Computed values

We ran r²SCAN on the (213) surface of SrAuIn3 (I4mm) and found that its surface formation energy is 0.70 J/m^2.